1. layered LiO2Ti: DFT (r2SCAN) theoretical density 3.95 g cm⁻³, E_compound − E_competing phases 35 meV per atom, cohesive energy of the solid 5.82 eV/atom, density of states at the Fermi level 0.27 per eV per atom [lab value: LiO2Ti (Fm-3m): density 3.8 g/cm³ (powder, cubic, disordered Li and Ti)]
2. indium(III) telluride (space group Cc): r²SCAN+rVV10 CBM effective mass 0.15 mₑ [lab value: In2Te3 (α, F-43m): electron mass 0.7 m_e (density-of-states)]